With PBEsol, we obtain for rhombohedral Au5Bi3In5Sn2 (R3m) an elastic constant C33 of 81.73 GPa, an elastic constant C44 of 12.00 GPa and a Poisson's ratio (Hill average) of 0.436. Calculations on trigonal BiCl6CsPb (P312) with PBEsol yield an elastic constant C33 of 9.76 GPa, an elastic constant C44 of 5.02 GPa, a Poisson's ratio (Hill average) of 0.363, a longitudinal speed of sound in a polycrystal of 2.062 km/s, a transverse speed of sound in a polycrystal of 0.955 km/s and an elastic Debye temperature of 95.08 K.